DFT results

A Si atom (in Cl3Si; bonded to 3 Cl, and to O of the surface) of reacted SiCl4 (split into Cl3Si (on O) and Cl (on Al)) on α-Al<sub>2</sub>O<sub>3</sub> with a hydroxylated (1-102) facet carrying terminal OH at 4.1 nm⁻² and bridged OH at 4.1 nm⁻² (adsorbate coverage of 0.82 per nm²) was studied in HSE06 ΔSCF on r²SCAN+rVV10 geometries (remark: not checked against measurements; other products may be lower), where its Si 2p3/2 BE shift from Si with 4 bonded Cl neighbors in SiCl<sub>4</sub> vapor equals -0.74 eV. A Si atom (bonded to 3 H, and to 3 Ru of the surface) of intact adsorbed SiH2 on Ru(0001), with a full layer of H in fcc hollows (coverage 0.99 per nm²) was studied in PBEsol ΔSCF on r²SCAN+rVV10 geometries (remark: not checked against measurements; a bond of the surface opens), where its E<sub>B</sub>(Si 2p3/2) + Φ(adsorbate-free surface) − E<sub>B</sub>(Si 2p3/2 of Si bonded to 2 H in gas-phase SiH<sub>2</sub>) equals -3.74 eV. A Si atom (in C4H12NSi; bonded to 2 H and N, and to O of the surface) of the adsorbed product of the step O-H* + SiH2(NEt2)2 → O-SiH2(NEt2)* + HNEt2 on hydroxyl-terminated monoclinic HfO<sub>2</sub> (-111) (terminal OH: 2.3 nm⁻², bridging OH: 2.3 nm⁻², H<sub>2</sub>O: 2.3 nm⁻²) (adsorbate coverage of 0.76 per nm²) was studied in r²SCAN ΔSCF on r²SCAN+rVV10 geometries (remark: not checked against measurements; the product may have lower forms), where its Si 2p3/2 core-level binding-energy shift relative to Si bonded to 2 H and 2 N in gaseous SiH2(NEt2)2 equals -0.23 eV, its initial-state part of the Si 2p3/2 shift (relative to Si bonded to 2 H and 2 N in gaseous SiH2(NEt2)2) equals 0.68 eV and its final-state (screening) part of the Si 2p3/2 shift (relative to Si bonded to 2 H and 2 N in gaseous SiH2(NEt2)2) equals -0.91 eV.